Simulation summary

Compound, Space group, Theory, Bulk elastic modulus [GPa]
B2 BePd, Pm3̄m, PBE, 176